Simulation summary

We ran EAM (force field) on Au (space group Im-3m, no. 229) and found that its elastic constant C11 is 148.8 GPa, its elastic constant C12 is 156.7 GPa and its elastic constant C44 is 53.33 GPa.